Calculations on the isolated neutral Nb–Ag diatomic system (lowest electronic state found, spin-unrestricted) with scalar-relativistic CCSD(T) (remark: unlike r2SCAN's) yield a net number of unpaired spins (0.5 Å apart) of 4. Calculations on tricarbonyl(1,3-cyclohexadiene)ruthenium adsorbed on AlN(0001) fully covered by NH2 and NH3 in a 3:1 ratio, one per top Al site (1.00 nm² cell) with transition-state theory on r2SCAN+rVV10 (remark: not checked against measurements; the polar slab has an unscreened field) yield a Arrhenius activation energy of molecular desorption (250 °C) of 0.52 eV, a log10 of the prefactor of molecular desorption in s⁻¹ (250 °C) of 17.7, a log10 of the rate constant of molecular desorption in s⁻¹ (150 °C) of 11.5 and a log10 of the rate constant of molecular desorption in s⁻¹ (250 °C) of 12.7. Calculations on the product complex of the gas-phase ligand exchange Rh(acac)3 + AlH3 → RhH(acac)2 + AlH2(acac) (singlet; acac: acetylacetonate) with ωB97X-D3(BJ) yield an entropy at 298 K and 1 bar relative to the separated reactants of -131.8 J/(mol K) and a total Hirshfeld charge on the first reactant's atoms of -0.01 e. With r2SCAN+rVV10, we obtain for layered hexagonal AlN with Hf donors on 6.25% of the cation sublattice and compensating metal-site vacancies on 2.08% of it, flat layers imposed (stress-free, one quasi-random Al44Hf3N48 cell) (remark: not checked against measurements) an energy relative to the wurtzite phase of 176.4 meV per formula unit. With harmonic transition-state theory on rev-vdW-DF2, we obtain for the loss of one H atom from adsorbed CH3NHCH2 to the Mo(110) surface, leaving CH3NHCH* and H* (remark: this method missed its lab check on barriers) a log10 of the forward rate constant in s⁻¹ (200 °C) of 8.7, a log10 of the forward rate constant in s⁻¹ (300 °C) of 9.5, a log10 of the forward rate constant in s⁻¹ (400 °C) of 10.0 and a log10 of the backward rate constant in s⁻¹ (300 °C, per site at unit coverages) of 5.2. With PBEsol ΔSCF on r2SCAN+rVV10 geometries, we obtain for a Hf atom (in Cl3H2Hf2O3; bonded to 3 O, and to 2 O of the surface) of the adsorbed product of the step Hf-O-H* + HfCl4 → Hf-O-HfCl3* + HCl (earlier: HfCl4 binds at O-H and loses Cl as HCl, then H2O replaces the grafted group's Cl with OH, releasing HCl (three times)) on α-cristobalite SiO2(101) with 4.9 Q³ silanols/nm² (coverage 0.61 per nm²) (remark: not checked against measurements; the product may have lower forms; less sure for a transition metal in a compound) a core-level Hf 4f7/2 binding-energy shift (relative to Hf bonded to 4 Cl in gaseous HfCl4) of -1.18 eV. Calculations on an In atom (with a share of the trapped electrons; neighbours O at 2.20, 2.23 and 2.25 Å; nearest metal Zn at 2.69 Å; 4.03 Å from the defect) at interstitial H (charge -1; as a hydroxyl; nearest metals Zn at 2.5 Å, Ga at 2.8 Å, In at 2.9 Å, Zn at 3.0 Å and Ga at 3.1 Å) in amorphous InGaZnO4 (cooled at 270 K/ps) with r2SCAN (remark: such values missed their lab check, which had only other elements; a learned potential made the glass; metals trap two of the electrons, and in HSE06 such forms are almost never as stable as charge +1; includes a lasting rearrangement of the glass) yield a quadrupole coupling C_Q of ¹¹⁵In of -388 MHz and a field-gradient asymmetry η of 0.28. Calculations on a single layer of MoS2 in which 2.9 S per nm² have been exchanged for Cl (1.40 nm² cell) with rev-vdW-DF2//r2SCAN+rVV10 yield a shift of the vacuum level from the unmodified surface (against the potential deep in the slab) of -0.12 eV. With ωB97M-V/SMD//B3LYP-D4, we obtain for the aqueous cleavage of the Hf-O bond of Hf(OH)3-OZr(OH)3 (a cluster model of doped or mixed HfO2) by H3PO4 (3 further explicit waters, etchant at 1 mol/L, a path on which the metal first binds the new group) (remark: this method missed its lab check; includes the metal's uptake of water; the metal may hold too few waters; forms with a further bridge, which can be much lower, were left out) an electronic energy of the third intermediate relative to the separated reactants (with the bond whole and a new group other than water on the metal) of -227.8 kJ/mol, an electronic energy of the fourth transition state relative to the separated reactants (2 H transfers) of -175.9 kJ/mol, an electronic energy of the fourth intermediate relative to the separated reactants (with the bond whole and a new group other than water on the metal) of -186.3 kJ/mol, an electronic energy of the fifth transition state relative to the separated reactants (Hf-O breaks) of -169.7 kJ/mol and an electronic energy of the product complex relative to the separated reactants of -155.9 kJ/mol. Calculations on a surface Co atom (bonded to 3 H and 9 Co; level with the surface's top heavy atom; one of 16 alike) of Co(0001)-(1×1)-H with H in all fcc hollows with r2SCAN on r2SCAN+rVV10 geometries yield a Bader charge of Co (ground state) of 0.24 e, a Bader charge of Co (with the core hole, counting its charge) of 0.09 e, a local spin moment of Co (ground state) of 1.67 μB and a local spin moment of Co (with the core hole) of 0.31 μB. Calculations on an O atom (neighbours Ga at 1.85 Å (which has 4 O), Ga at 1.91 Å (4 O), In at 2.29 Å (5 O); 1.82 Å from the defect) at an O vacancy (charge +2; the missing O was bonded to 1 In, 2 Ga and 1 Zn; nearest metals Ga at 1.9 Å, Ga at 2.2 Å, Zn at 2.3 Å, In at 2.7 Å and Ga at 3.0 Å) in amorphous multicomponent oxide with In, Ga and Zn cations in a mole ratio of 2:3:1 with LAK on r2SCAN geometries (remark: such values missed their lab check; a learned potential made the glass) yield a quadrupole coupling C_Q of ¹⁷O of 4.74 MHz and a field-gradient asymmetry η of 0.07. With ωB97X-D3(BJ), we obtain for gaseous SnF(NH2)2⁻ (singlet, anion of: diamidofluorotin) a zero-point energy of 1.375 eV, a lowest harmonic wavenumber of 91 cm-1 and a highest harmonic wavenumber of 3584 cm-1.